When a two-dimensional structure of gallium mononitride (GaN) is calculated with DFT-PBE, the valence band maximum below the vacuum level is 5.3 eV.
When a two-dimensional structure of gallium monosulfide (GaS) (isotropic in-plane strain of +3.6%) is calculated with DFT-PBEsol, the valence band maximum below the vacuum level is 6.0 eV.
We ran PBEsol+D3(BJ) on a two-dimensional structure of H₂MgO₂ and found that its valence band maximum below the vacuum level is 4.5 eV.
When a two-dimensional structure of ordered SnS₀.₅Se₀.₅ (+1.2% uniaxial strain along the shortest lattice vector) is calculated with SCAN (remark: doubtful), the valence band maximum below the vacuum level is 4.5 eV.
When a two-dimensional structure of ordered W₀.₅Mo₀.₅O₂ is calculated with hybrid DFT (HSE06), the valence band maximum below the vacuum level is 7.3 eV.
When a two-dimensional structure of tungsten(IV) sulfide (WS₂) (isotropic in-plane strain of -0.5%) is calculated with DFT-PBEsol, the valence band maximum below the vacuum level is 5.7 eV.
When a sheet of AuI is calculated with DFT-PBE, the valence band maximum below the vacuum level is 5.1 eV.
When a two-dimensional structure of ordered W₀.₅Mo₀.₅O₃ is calculated with hybrid DFT (HSE06) (remark: doubtful), the valence band maximum below the vacuum level is 9.3 eV.
When a two-dimensional structure of ordered Hf₀.₅Zr₀.₅Se₂ (+1.5% uniaxial strain along the shortest lattice vector) is calculated with DFT-PBE, the valence band maximum below the vacuum level is 5.6 eV.
We ran r2SCAN+D4 on a sheet of InS (+1.6% uniaxial strain in its plane, at right angles to a shortest lattice vector) and found that its valence band maximum below the vacuum level is 6.6 eV.
We ran TPSS on a two-dimensional structure of Br₂N₂NbSc (remark: doubtful) and found that its valence band maximum below the vacuum level is 6.9 eV.
We ran PBE+D3(BJ) on a two-dimensional structure of BiSbTe₃ and found that its valence band maximum below the vacuum level is 5.0 eV.
We ran HSEsol on a two-dimensional structure of HfS₂Se₂Sn (+1% uniaxial strain along the shortest lattice vector) (remark: doubtful) and found that its valence band maximum below the vacuum level is 6.5 eV.
When a two-dimensional structure of stannous sulfide (SnS) is calculated with DFT-PBE, the valence band maximum below the vacuum level is 4.5 eV.
When a two-dimensional structure of MoSSe (uniaxial strain εyy = -1.5%, y in-plane and ⊥ shortest lattice vector) is calculated with DFT-PBE (remark: doubtful), the valence band maximum below the vacuum level is 6.0 eV.
When a sheet of WMoSe3Te (-1.5% uniaxial strain along a shortest lattice vector) is calculated with DFT-PBEsol (remark: doubtful), the valence band maximum below the vacuum level is 5.3 eV.
When a two-dimensional structure of Bi₂SnTe₄ (lattice fixed to that of GeBi₂Te₄) is calculated with DFT-PBE, the valence band maximum below the vacuum level is 5.0 eV.
We ran DFT-PBEsol on a two-dimensional structure of GeSbScTe₄ (remark: doubtful) and found that its valence band maximum below the vacuum level is 3.7 eV.
We ran r2SCAN+D3(BJ) on a two-dimensional structure of ordered GaTe₀.₅Se₀.₅ (remark: doubtful) and found that its valence band maximum below the vacuum level is 5.4 eV.
When a two-dimensional structure of antimony(III) sulfide (Sb₂S₃) is calculated with hybrid DFT (HSE06), the valence band maximum below the vacuum level is 5.7 eV.
We ran HSE06@PBE on a sheet of BiSbSe3 (-1% uniaxial strain along a shortest lattice vector) (remark: doubtful) and found that its valence band maximum below the vacuum level is 6.0 eV.
We ran hybrid DFT (HSE06) on a two-dimensional structure of AlGaIn₂Se₆ and found that its valence band maximum below the vacuum level is 5.9 eV.
We ran DFT (LDA) on a two-dimensional structure of ordered Mo₀.₂₅W₀.₇₅Se₂ (isotropic in-plane strain of +3%) and found that its valence band maximum below the vacuum level is 5.6 eV.
We ran hybrid DFT (HSE06) on a sheet of Pb2SSe (+2% biaxial strain in its plane) (remark: doubtful) and found that its valence band maximum below the vacuum level is 4.8 eV.
When a two-dimensional structure of In₆SSe₄Te (uniaxial strain εyy = +0.8%, y in-plane and ⊥ shortest lattice vector) is calculated with DFT (r2SCAN) (remark: doubtful), the valence band maximum below the vacuum level is 6.1 eV.
When a sheet of Zr2P2ClBr (+2% biaxial strain in its plane) is calculated with DFT-PBEsol (remark: doubtful), the valence band maximum below the vacuum level is 4.4 eV.
When a two-dimensional structure of ClGePSn (isotropic in-plane strain of +1.5%) is calculated with rev-vdW-DF2, the valence band maximum below the vacuum level is 6.0 eV.
When a sheet of Bi2Se3 is calculated with HSE06@PBE, the valence band maximum below the vacuum level is 6.2 eV.
When a sheet of GeSc2Te4 (+2.4% uniaxial strain along a shortest lattice vector, other dimensions held) is calculated with WC, the valence band maximum below the vacuum level is 5.4 eV.
We ran DFT (r2SCAN) on a two-dimensional structure of magnesium tetrahydroaluminate (MgAl₂H₈) and found that its valence band maximum below the vacuum level is 8.2 eV.
When a two-dimensional structure of cadmium dibromide (CdBr₂) (lattice fixed to that of CdCl₂) is calculated with DFT (LDA), the valence band maximum below the vacuum level is 7.2 eV.
We ran HSEsol on a sheet of SnGeSe4 (-1.2% biaxial strain in its plane) (remark: doubtful: the step to a band edge, which was taken from another method's bands, may not hold here) and found that its valence band maximum below the vacuum level is 6.2 eV.